transition-state theory on r2SCAN+rVV10 (no better than guessing on published processes) gives the initial uptake of tricarbonyl(trimethylenemethane)ruthenium after the inhibitor trimethoxy(propyl)silane (100 Pa; a layer with a one-molecule gap in each cell wherever it stays) on bare Ru(0001) versus AlN(0001), with NH2 on three in four of the top Al atoms and NH3 on the rest (precursor at 10 Pa) (remark: this method missed its lab check on sticking probabilities; first steps on ideal surfaces, not a film's selectivity; this approach missed its lab check on selectivity; uptake on AlN may be too low; uptake on Ru(0001) may be too high) an orders of magnitude by which uptake on Ru(0001) is faster than on AlN at 150 °C of 19.8, an orders of magnitude by which uptake on Ru(0001) is faster than on AlN at 250 °C of 16.8 and an orders of magnitude by which uptake on Ru(0001) is faster than on AlN at 350 °C of 14.6.